First-principles data

| Formula | Symmetry | Theory | Remark | Result | experiment |
|---|---|---|---|---|---|
| Ti3CTe | Cmcm | r²SCAN | metallic, and in good metals electrons carry most of the heat | bulk over shear modulus 1.89; longitudinal sound speed 6.13 km/s; transverse sound speed 3.41 km/s; mean sound speed 3.80 km/s; Debye temperature 456 K; minimum lattice thermal conductivity 1.2 W/(m K) | - |
| CsPrCdTe<sub>3</sub> | Cmcm, no. 63 | r2SCAN+rVV10 | - | electrons per atom (filled shells, Cs 5p) 6.0; band centre from the valence band top (filled shells, Cs 5p) -8.36 eV; electrons per atom (filled shells, Pr 5d) 1.9; electrons per atom (filled shells, Cd 4d) 10; band centre from the valence band top (filled shells, Cd 4d) -8.44 eV; electrons per atom (filled shells, Te 5s) 1.8 | - |
| CaPdPb | Pnma, no. 62 | r²SCAN | - | field gradient Vzz (Ca) 0.58 ×10²¹ V/m²; field gradient's asymmetry (Ca) 0.37; quadrupole coupling size (Ca) 0.570 MHz; highest NQR line (Ca) 0.120 MHz; field gradient Vzz (Pd) 6.81 ×10²¹ V/m²; field gradient's asymmetry (Pd) 0.28 | - |
| Nb<sub>15</sub>In | Pm-3m, no. 221 | r²SCAN | - | formation energy -0.01 eV/atom | - |
| K2PmSmTe4 | P2/m | r2SCAN+rVV10 | 4f levels left out | energy above hull 0.0 meV/atom; density 5.06 g/cm³; formation energy with spin-orbit coupling -1.660 eV/atom | - |
| Li<sub>2</sub>PbUBr<sub>8</sub> | P-1, no. 2 | r2SCAN+U | - | volume 33.5 Å³/atom | - |
| La<sub>2</sub>InBi<sub>5</sub> | Cmmm, no. 65 | r2SCAN+rVV10 | - | interband ε2 (0.5 eV) 159; interband ε2 (0.75 eV) 79; interband ε2 (1 eV) 42; interband ε2 (1.25 eV) 29; interband ε2 (1.5 eV) 24; interband ε2 (2 eV) 23 | - |
| Ta<sub>4</sub>GeB<sub>3</sub> | P6<sub>3</sub>/mmc, no. 194 | r²SCAN | - | electrons per atom (filled shells, B 2p) 2.5; band centre from the Fermi level (filled shells, B 2p) -3.35 eV | - |
| TlGeF<sub>5</sub> | C2/c, no. 15 | r²SCAN | - | field gradient Vzz (Tl) -0.98 ×10²¹ V/m²; field gradient's asymmetry (Tl) 0.96; field gradient Vzz (Ge) 15.6 ×10²¹ V/m²; field gradient's asymmetry (Ge) 0.03; quadrupole coupling size (Ge) 73.9 MHz; highest NQR line (Ge) 12.3 MHz | - |
| Tl3Cr2UTe6 | C2/m | r2SCAN+rVV10 | - | states at Fermi level with spin-orbit coupling 0.29 per eV per atom | - |
| NaSrAsO<sub>4</sub> | Pnma, no. 62 | r²SCAN | - | volume 15.7 Å³/atom | - |
| C<sub>14</sub>H<sub>18</sub>CuN<sub>4</sub>O<sub>14</sub> | P-1, no. 2 | r2SCAN+rVV10 | - | hole mass (at 4° from [1−10]) 25 m_e | - |
| Ti<sub>2</sub>AgAu | P4mm, no. 99 | r²SCAN | - | absorption of a small sphere in water (400 to 700 nm) 14 μm²/μm³; absorption of a small sphere in water (700 to 1350 nm) 3.7 μm²/μm³ | - |
| Sr<sub>3</sub>Tl<sub>5</sub> | Cmcm, no. 63 | r²SCAN | - | resistivity times mean free path along worst axis 33.5 ×10⁻¹⁶ Ω m² | - |
| Y<sub>2</sub>FeSbO<sub>7</sub> | Imma, no. 74 | r2SCAN+U | - | electron effective mass 4.90 m_e | - |
| NiCu<sub>5</sub> | Amm2, no. 38 | r²SCAN | - | reflectance (450 nm) 61 %; reflectance (550 nm) 65 %; reflectance (633 nm) 68 %; reflectance (650 nm) 69 % | - |
| ZrZnAl<sub>4</sub> | Cmmm, no. 65 | r²SCAN | - | colour CIELAB (L*) 85; colour CIELAB (a*) 0.00; colour CIELAB (b*) -2; colour CIELAB (C*) 2 | - |
| ZrCu6Si2 | P4/mmm | r²SCAN | - | states at the Fermi level 0.35 per eV per atom | - |
| LuMnO3 | P63cm | HSE | - | sizes of the largest moments within atomic spheres (Mn) 3.26 μB | ordered moment 3.7 μB (hexagonal, for Mn, 4.2 K) |
| Ca2FeMoO6 | C2/m | r2SCAN+U | - | gap slope with pressure -24.5 meV/GPa; theoretical gap slope with log volume 3.66 eV; theoretical least direct gap slope with log volume 2.41 eV; log moment slope with log volume -0.13; hydrostatic bulk modulus 149 GPa | - |
| Zr<sub>2</sub>PdGa<sub>3</sub> | Cm, no. 8 | r²SCAN | - | states at the Fermi level per eV per atom of its element (Zr 4d) 0.83; states at the Fermi level per eV per atom of its element (Pd 4d) 0.23; states at the Fermi level per eV per atom of its element (Ga 4s) 0.014; states at the Fermi level per eV per atom of its element (Ga 4p) 0.17 | - |
| FeIr<sub>2</sub> | P-3m1, no. 164 | r²SCAN | - | resistivity times mean free path along worst axis 12.2 ×10⁻¹⁶ Ω m² | - |
| Y<sub>2</sub>MnSbO<sub>7</sub> | Imma, no. 74 | r2SCAN+U | - | electron mass (along a) 1.1 m_e; electron mass (along c) 1.2 m_e; electron mass (along b) 1.4 m_e | - |
| CsBa<sub>2</sub>Ni<sub>2</sub>H<sub>11</sub> | I4/mmm, no. 139 | HSE | - | theoretical least direct gap 1.11 eV; theoretical band gap with spin-orbit coupling 1.11 eV | - |
| CsAgTiCl<sub>6</sub> | P312, no. 149 | r2SCAN+rVV10 | - | electron density of states mass 6.9 m_e; effective density of conduction states at 300 K 4.6e+20 per cm³; distance to the next conduction band 0.08 eV; hole mass 13 m_e; hole density of states mass 17 m_e; effective density of valence states at 300 K 1.7e+21 per cm³ | - |
| ScHf<sub>2</sub>Fe | Cmcm, no. 63 | r²SCAN | - | sizes of spin moments (with spin-orbit coupling, Hf) 0.15 μB; sizes of spin moments (with spin-orbit coupling, Fe) 1.68 μB | - |
| ScNiSb<sub>2</sub> | P4/nmm, no. 129 | r²SCAN | - | quadrupole coupling size (Ni) 5.45 MHz; highest NQR line (Ni) 2.73 MHz | - |
| Mg<sub>2</sub>Ti<sub>3</sub>VS<sub>8</sub> | Cm, no. 8 | r²SCAN | - | states at the Fermi level 0.19 per eV per atom | - |
| C4H8N2O4 | Pbca | r2SCAN+rVV10 | - | field gradient Vzz (N) -6.48 ×10²¹ V/m²; field gradient's asymmetry (N) 0.38; quadrupole coupling size (N) 3.20 MHz; highest NQR line (N) 2.71 MHz | - |
| ordered Ta<sub>0.5</sub>Nb<sub>0.5</sub>Mn | P4/mmm, no. 123 | r²SCAN | metallic, and in good metals electrons carry most of the heat | electronic thermal conductivity by Wiedemann Franz at 300 K 150 W/(m K); bulk over shear modulus 2.06; longitudinal sound speed 5.96 km/s; transverse sound speed 3.23 km/s; mean sound speed 3.61 km/s; Debye temperature 444 K; minimum lattice thermal conductivity 1.2 W/(m K) | - |
| HfIr4Zn2Sn | P4/mmm | r²SCAN | - | reflectance (450 nm) 50 %; reflectance (550 nm) 49 %; reflectance (633 nm) 51 %; reflectance (650 nm) 51 % | - |
| Ba<sub>2</sub>IrNSe | P4/mmm, no. 123 | r2SCAN+rVV10 | - | permittivity at 633 nm (ε1) 4.3; permittivity at 633 nm (ε2) 3.9 | - |